Computed values

Compound, Space group, System, Theory, Remark, Result
substitutional Ti on the Ta site in amorphous Ta4N, -, site-averaged, DFT-r2SCAN, not checked against measurements; a learned potential made the glass, substitution energy relative to bulk Ti and bulk Ta -0.57 eV
"amorphous mixed oxide of indium, gallium and zinc in the atomic proportions 2:1:2", -, "O atom (bonded to 1 In and 3 Ga; 3.56 Å from the defect) at interstitial H (charge +1; as a hydroxyl; nearest metals Ga at 2.4 Å, In at 2.4 Å, In at 2.7 Å, Zn at 2.8 Å and Zn at 3.0 Å)", HSE06 on r2SCAN geometries, such values missed their lab check; a learned potential made the glass, ¹⁷O C_Q 3.18 MHz
amorphous phase of InGaZnO4 (3 K/ps quench), -, "O atom (bonded to 2 In, 1 Ga and 1 Zn; 2.78 Å from the defect) at interstitial H (charge -1; as a hydroxyl; nearest metals Ga at 2.4 Å, Ga at 2.4 Å, Zn at 2.5 Å, In at 3.1 Å and In at 3.2 Å)", LAK on r2SCAN geometries, "such values missed their lab check; a learned potential made the glass; metals trap two of the electrons, and in HSE06 such forms are almost never as stable as charge +1; includes a lasting rearrangement of the glass", ¹⁷O C_Q -1.84 MHz
α-Al2O3, R-3c, "C on Al's site, charge 0, spin 1/2, about C3 symmetry, nucleus: Al with 6 O at 1.86 to 1.96 Å, 5.72 Å from the atom with the most spin, mean of 3 alike", r2SCAN on HSE06 geometries, -, quadrupole coupling constant C_Q(²⁷Al) 1.75 MHz; net spin within the atom's Voronoi cell 0.001 electrons
K + Sr system (two neutral atoms in free space), -, "ΔE = E_pair − ΣE_atom, lowest electronic state identified", scalar-relativistic LDA, not checked against measurements, interaction energy ΔE_int at 2 Å 5.529 eV; interaction energy ΔE_int at 2.2 Å 3.336 eV; interaction energy ΔE_int at 2.4 Å 2.166 eV; interaction energy ΔE_int at 2.6 Å 1.486 eV; interaction energy ΔE_int at 2.8 Å 1.048 eV; interaction energy ΔE_int at 3 Å 0.647 eV
gas-phase dissociation BH3(thf)⁻ (in loosely held pieces) → BH2(thf) + H⁻, -, thf: tetrahydrofuran, ωB97M-V//ωB97X-D3(BJ), not checked against measurements; the ion is at best metastable; a dipole-bound anion wouldn't show in this basis, D(0 K) 3.07 eV
monolayer WS2 on a polar monolayer of CuBiP2S6, -, "2×2 on 1×1 cells, the polar layer strained to fit, the polar layer's dipole away from WS2, which lies on its side without the Cu", HSE06 on r2SCAN+rVV10 geometries, not checked against measurements, calculated VBM–CBM gap 2.13 eV
the gas-phase dissociative ionization e⁻ + W(C6H6)(CO)3 → W(CO)3⁺ + C6H6 + 2 e⁻, -, -, B2GP-PLYP-D3(BJ)//ωB97X-D3(BJ), not checked against measurements, thermodynamic threshold energy at 0 K 11.77 eV
gas-phase dissociative ionization e⁻ + SnMe2(SiH3) → SnMe(SiH3)⁺ (rearranged) + CH3 + 2 e⁻, -, -, ωB97M-V//ωB97X-D3(BJ), not checked against measurements, thermodynamic threshold energy at 0 K 8.84 eV
Si(100)-(2×1) passivated with one H per dimer atom (two per dimer), -, "etch step (*Si)2(*SiH)SiH + Br2(g) → (*Si)2SiHBr + *SiHBr (Br2 breaking the Si-Si dimer bond), 1.18 nm² slab cell", RPBE//r2SCAN+rVV10, not checked against measurements, reactant adsorption energy before reaction (negative means binding) 0.08 eV; reaction energy ΔE_r from the isolated reactants to the product -1.73 eV
reaction RuCl2(CO)2* → RuCl2(CO)* + CO* on Ru/Si-terminated CsCl-type RuSi(110), -, -, optB88-vdW//rev-vdW-DF2, this method puts whole depositions too far uphill, Δ_rE for separately adsorbed species 0.02 eV
a-In2O3 containing one V_O, -, "180-atom cell, configuration 1", HSE06 (relaxed in HSE06) + transition-state theory with r2SCAN prefactors, a learned potential made the glass; not checked against measurements; corrected for the glass's own relaxation; a lower path may be missing, "activation energy of the defect's diffusivity at charge +2, 100 to 400 °C 0.85 eV; log₁₀(D₀ / cm² s⁻¹) for charge state +2, 100–400 °C -1.9"
"dissociative electron ionisation of an isolated RhOCl molecule giving neutral RhCl, O⁺ and 2 outgoing electrons", -, -, r2SCAN-D4//ωB97X-D3(BJ), not checked against measurements, thermodynamic threshold energy at 0 K 18.00 eV
bare amorphous HfO2, -, "reaction Hf(OCH3)2* + CH3OH(g) → Hf(OCH3)3* + H* (on O) at a top Hf atom (originally bonded to 5 O), 1.19 nm² cell", r2SCAN+rVV10, not checked against measurements; a state may be metastable; one patch of a glass that a learned potential made, ligand uptake energy (negative = exothermic) -0.99 eV
Si-N bond-breaking step in wet etching of SiBN (modeled by the Si(NH2)3-NHBH2 cluster) by liquid water, -, "pure water, 3 explicit water molecules added, associative alternative to the lowest pathway identified", r2SCAN-D4/SMD//B3LYP-D4, this method missed its lab check; ωB97M-V's Si-N barriers are far below those from measured etch rates, Gibbs free energy barrier at 25 °C (largest rise from the reactants or any preceding minimum) 101.4 kJ mol⁻¹
wurtzite ZnO, P63mc, "Mg on Zn's site, neutral", DFT-PBEsol, -, on-site IFC of Mg (softest axis) 12.2 eV/Å²; middle eigenvalue of the on-site force-constant matrix of Mg 13.2 eV/Å²; on-site force constant of Mg along the stiffest direction 13.2 eV/Å²
gaseous PF3, -, 10 Pa in a N2 background of 100 Pa, unimolecular rate theory on PBE0-D3(BJ), the same calculation in ωB97M-V missed its lab check on main-group rates, "log k upper limit (base 10, k in s⁻¹) for total one-step unimolecular decomposition at 100 °C -59.5; log k upper limit (base 10, k in s⁻¹) for total one-step unimolecular decomposition at 200 °C -44.2; log k upper limit (base 10, k in s⁻¹) for total one-step unimolecular decomposition at 300 °C -34.3; log k upper limit (base 10, k in s⁻¹) for total one-step unimolecular decomposition at 400 °C -27.4"
"on Mo(321), the step Mo(CH3C(CH2)(CH3)N)(a) → Mo(a) + CH3C(CH2)(CH3)N(a)", -, -, optB88-vdW//rev-vdW-DF2, the same calculation in rev-vdW-DF2 missed its lab check; an earlier saddle may be higher, activation energy from the adsorbed reactant 0.69 eV
β-Si3N4, "P63/m, hexagonal", "As dopant on a N site (As_{N}), 3-coordinate N site, mean N–Si bond length 1.74 Å, spin-only moments 0 μB (charge 0) and 1 μB (charge -1)", DFT-HSE06, one charge is never the lowest (negative U); such values missed their lab check, "Franck–Condon relaxation energy in charge state 0 after a vertical transition from charge state -1 1.87 eV; Huang-Rhys parameter for charge state 0, from the relaxed geometry of charge state -1 39; accepting-mode phonon energy ħΩ for charge state 0, along the 0/-1 configuration coordinate 44 meV; accepting-mode phonon energy ħΩ for charge state -1, along the 0/-1 configuration coordinate 45 meV; emission bandwidth at 0 K for hole capture by a center of charge -1 0.74 eV"
α-cristobalite SiO2(101) surface with 4.9 single silanol groups per nm², -, "N atom (in C4H11N2, which has no bond to the surface; bonded to H and 2 C; donating an H bond to O; N-C 1.32 to 1.46 Å) of reacted N,N'-dimethylacetamidine (turned into C4H11N2 (with H from the slab, with no bond to the surface)), 0.61 nm⁻² coverage", r2SCAN on r2SCAN+rVV10 geometries, other products may be lower, "Bader effective charge of nitrogen in the ground state -1.36 e; final-state partial charge on N from Bader analysis, including the charge of the core hole -1.28 e; ΔN_Bader of the adsorbate (core-hole state minus ground state, overestimates charge transfer) 0.11"
reaction TiCl4(g) + 5/2 [AlI3]2(g) + 7/2 H2(g) → TiAl(s) + 4 AlClI2(g) + 7 HI(g), -, -, RPBE//rev-vdW-DF2, "this method missed its lab check, putting depositions too far uphill", electronic energy of reaction 7.88 eV; reaction Gibbs energy at 200 °C with all gaseous species at partial pressures of 1 bar 4.38 eV; reaction Gibbs energy at 300 °C with all gaseous species at partial pressures of 1 bar 3.73 eV; reaction Gibbs energy at 400 °C with all gaseous species at partial pressures of 1 bar 3.09 eV
peroxo species hosting self-trapped holes (charge state +2) in amorphous In-Ga-Zn-O (cation composition 1:4:1), -, "on atoms within a few Å of an O site at the top of the valence band, originally bonded to Ga at 1.84 Å, Zn at 2.04 Å, Ga at 2.18 Å, In at 2.27 Å, Fermi level at the conduction band minimum, against the perfect film", DFT-HSE06, "a learned potential made the glass; not checked against measurements, and a related check on crystals missed; one site in one model; includes a lasting rearrangement of the glass", E_f (q = +2) 3.65 eV
Co_Si substitutional defect at the (110) twin boundary of MnP-type NiSi, -, GB solute coverage = 2.94 atoms nm⁻², DFT-r2SCAN, -, d_min(Co-Si) 2.33 Å; d_min(Co-Ni) 2.43 Å; Bader charge q_B of the Co impurity 0.09 e; normal expansion relative to the clean grain boundary -0.09 Å; local magnetic moment on the Co solute 1.56 Bohr magnetons
Rh2Si, Pnma, -, RPBE//rev-vdW-DF2, -, Δ_fH at T = 298 K within the harmonic approximation -0.706 eV atom⁻¹